Computed values

crystal & space group & case & theory & remark & result \\
\hline
MnAl6Si2 & P-62m & - & SevenNet-0 (machine-learned potential) & - & volume 15 Å³ per atom \\
Hf5Si3 & P-31m & Pd substituting for Hf (15-fold site), 1 in 30 & r2SCAN+SOC & - & density of states within about 0.4 eV of the Fermi level 0.481 states/eV per atom \\
tetragonal RuPtNi$_{2}$Al$_{2}$ & #99 & neutral platinum-on-aluminum antisite defect (8-fold site), 24-atom supercell, referenced to the pure elements & DFT-HSE06 & doubtful: it includes the strain energy of another functional's geometry & formation energy 0.9 eV \\
cubic HfPdAgAl & #216 & germanium-on-aluminum substitution, sublattice concentration 1/8 & DFT-r2SCAN & - & density of states within about 0.4 eV of the Fermi level 0.344 states/eV per atom \\
monoclinic AlIn$_{8}$As$_{9}$ & #8 & dopants on nearby sites & r2SCAN+D4 & - & calculated widest gap near the Fermi level 0.441 eV; calculated gap between filled and empty levels 0.441 eV \\
rhombohedral HfZrVS$_{6}$ & #146 & free-standing 2D crystal, 1 monolayer & HSE06+D3(BJ) & - & net magnetic moment 0.1 μB per atom \\
rhombohedral Ge$_{2}$Bi$_{2}$S$_{2}$Te$_{3}$ & #160 & neutral tellurium-site vacancy (next to 3 Ge), 36-atom supercell, referenced to the pure elements & vdW-DF2 & doubtful: it includes the strain energy of another functional's geometry & formation energy 1.4 eV \\
cubic Zr$_{4}$Co$_{7}$Ge$_{6}$ & #229 & iron-on-cobalt substitution (6-fold site), sublattice concentration 1/14 & DFT-HSE06 & - & density of states within about 0.4 eV of the Fermi level 0.386 states/eV per atom \\
Ti2Pt6CuAg3 & Cm & - & PET-OMAD-S (machine-learned potential) & - & bulk modulus 193 GPa \\
powellite (CaMoO$_{4}$) & - & ruthenium-on-molybdenum substitution, sublattice concentration 1/4 & DFT-PBEsol & doubtful: it relaxed to a cell whose proportions differ from the given one's by over 8% & net spin moment of the cell 2 μB; largest spin moment on one atom 1.053 μB \\
orthorhombic ordered Zr$_{3}$Al$_{0.5}$Ga$_{0.5}$N & #38 & - & MACE-MPA-0 (machine-learned potential) & - & volume 17 Å³ per atom \\
monoclinic HgIn$_{4}$Sb$_{4}$Se & #8 & - & PET-OMat-S (machine-learned potential) & doubtful & volume 36 Å³ per atom \\
cubic ordered MgZn$_{0.25}$Cd$_{0.75}$LaIn & #215 & - & PET-MAD-S 1.6 (machine-learned potential) & - & bulk modulus 56 GPa \\
triclinic ordered AlP$_{0.2}$Sb$_{0.4}$As$_{0.4}$ & #1 & - & rSCAN & - & calculated widest gap near the Fermi level 1.131 eV; calculated gap between filled and empty levels 1.131 eV \\
Cu2Al4AsPSe4 & C222 & - & DFT-r2SCAN & - & formation energy -0.7 eV per atom \\
monoclinic Ca$_{4}$O$_{3}$F$_{2}$ & #12 & - & DFT-HSE06 & - & shortest distance between two atoms 2.277 Å \\